hexagonal tungsten disilicide in P6_222, +1% uniaxial strain along [0001]; HSE06; E_onset (α = 10 μm⁻¹) 1.499 eV; 589 nm reflectivity 51.77 %; n at 589 nm 5.813; extinction coefficient k at 589 nm 1.340; n at 193 nm 2.682; extinction coefficient k at 193 nm 3.715; vs lab value: unstrained WSi2 (C11b, I4/mmm): refractive index 3.793 (single crystal, at 400 nm, in the basal plane, reflectivity and ellipsometry)
BaBi2PdO5 in P4/mbm; rSCAN; E_onset (α = 10 μm⁻¹) 1.912 eV; 589 nm reflectivity 29.84 %; n at 589 nm 3.263; extinction coefficient k at 589 nm 0.656; n at 193 nm 1.696; extinction coefficient k at 193 nm 1.648
K2GeBr6 in I4/m; HSE06; E_onset (α = 10 μm⁻¹) 3.344 eV; 589 nm reflectivity 10.20 %; n at 589 nm 1.938; extinction coefficient k at 589 nm 0.000; n at 193 nm 2.857; extinction coefficient k at 193 nm 0.828
HfZrMo4O16 in C2; HSE06; E_onset (α = 10 μm⁻¹) 4.711 eV; 589 nm reflectivity 14.69 %; n at 589 nm 2.243; extinction coefficient k at 589 nm 0.000; n at 193 nm 2.373; extinction coefficient k at 193 nm 1.520
thortveitite-type indium disilicate, at 10 GPa; r2SCAN; E_onset (α = 10 μm⁻¹) 5.755 eV; 589 nm reflectivity 7.639 %; n at 589 nm 1.764; extinction coefficient k at 589 nm 0.000; n at 193 nm 2.057; extinction coefficient k at 193 nm 0.296
CdZnPbO4 in P2/m; HSEsol; E_onset (α = 10 μm⁻¹) 2.778 eV; 589 nm reflectivity 18.10 %; n at 589 nm 2.474; extinction coefficient k at 589 nm 0.119; n at 193 nm 2.170; extinction coefficient k at 193 nm 0.746
ZnSiO3 in Pnma, on the lattice of ZnGeO3; HSE06; E_onset (α = 10 μm⁻¹) 5.890 eV; 589 nm reflectivity 9.715 %; n at 589 nm 1.906; extinction coefficient k at 589 nm 0.000; n at 193 nm 2.218; extinction coefficient k at 193 nm 0.220; vs lab value: unstrained ZnSiO3 (amorphous): refractive index 1.65 (at 589 nm)
Ag2ZnSiO4 in I-4; HSE06; E_onset (α = 10 μm⁻¹) 4.772 eV; 589 nm reflectivity 10.10 %; n at 589 nm 1.932; extinction coefficient k at 589 nm 0.000; n at 193 nm 2.047; extinction coefficient k at 193 nm 0.364
Al2B6N5P3 in P3m1, +2% uniaxial strain along [1-100], other dimensions held; PBEsol; E_onset (α = 10 μm⁻¹) 3.267 eV; 589 nm reflectivity 23.95 %; n at 589 nm 2.916; extinction coefficient k at 589 nm 0.038; n at 193 nm 3.106; extinction coefficient k at 193 nm 1.598
AgH4WNO4 in I-4; rev-vdW-DF2; E_onset (α = 10 μm⁻¹) 4.303 eV; 589 nm reflectivity 9.953 %; n at 589 nm 1.922; extinction coefficient k at 589 nm 0.000; n at 193 nm 1.926; extinction coefficient k at 193 nm 0.975
CaZrNb2O8 in I-4m2; DD-r²SCANH; E_onset (α = 10 μm⁻¹) 6.611 eV; 589 nm reflectivity 10.63 %; n at 589 nm 1.968; extinction coefficient k at 589 nm 0.000; n at 193 nm 2.608; extinction coefficient k at 193 nm 0.078
CO2 in P42/mnm, at 2 GPa; MVS; E_onset (α = 10 μm⁻¹) 9.030 eV; 589 nm reflectivity 4.505 %; n at 589 nm 1.539; extinction coefficient k at 589 nm 0.000; n at 193 nm 1.716; extinction coefficient k at 193 nm 0.000; vs lab value: CO2 (solid, Pa-3) at ambient pressure: refractive index 1.41 (at 589 nm)
CuNbO3 in P21/c, +2% biaxial strain in the (001) plane, other dimensions held; evGW@r²SCAN; E_onset (α = 10 μm⁻¹) 2.151 eV; 589 nm reflectivity 30.84 %; n at 589 nm 3.450; extinction coefficient k at 589 nm 0.388; n at 193 nm 2.460; extinction coefficient k at 193 nm 1.307
MgCdTe2 in Amm2, +1% uniaxial strain along [010]; r2SCAN; E_onset (α = 10 μm⁻¹) 2.859 eV; 589 nm reflectivity 23.11 %; n at 589 nm 2.843; extinction coefficient k at 589 nm 0.150; n at 193 nm 1.704; extinction coefficient k at 193 nm 2.490
mercury telluride in P3_221; WC; E_onset (α = 10 μm⁻¹) 1.664 eV; 589 nm reflectivity 53.21 %; n at 589 nm 5.082; extinction coefficient k at 589 nm 2.540; n at 193 nm 1.041; extinction coefficient k at 193 nm 1.512; vs lab value: HgTe (F-43m): refractive index 3.753 (at 589 nm)
Ba2SnO2Se2 in P2_1/m; HSEsol; E_onset (α = 10 μm⁻¹) 3.456 eV; 589 nm reflectivity 16.24 %; n at 589 nm 2.350; extinction coefficient k at 589 nm 0.000; n at 193 nm 2.332; extinction coefficient k at 193 nm 1.589